Simulation summary

Compound; Case; Functional; Remark; Result
van der Waals bilayer of monolayer GaSe-type AlTe on polar monolayer α-In2Se3-type In2S3; 1×1 on 1×1 cells, the polar layer strained to fit, as the polar layer's dipole switches from away from GaSe-type AlTe to toward it; rev-vdW-DF2; "not checked against measurements; rough, as the gap is nearly or fully closed"; "change in electrostatic potential difference (top vacuum minus bottom vacuum) 2.064 V; change in the mean electrostatic potential at GaSe-type AlTe's atoms relative to the polar layer's 0.847 V"
monolayer WSe2 on a polar monolayer of α-In2Se3-type In2S3; 2×2 on √3×√3 cells, rotated by 30°, the polar layer strained to fit, as the polar layer's dipole switches from away from WSe2 to toward it; optB86b-vdW; "not checked against measurements; rough, as the gap is nearly or fully closed"; change in electrostatic potential difference (top vacuum minus bottom vacuum) 2.483 V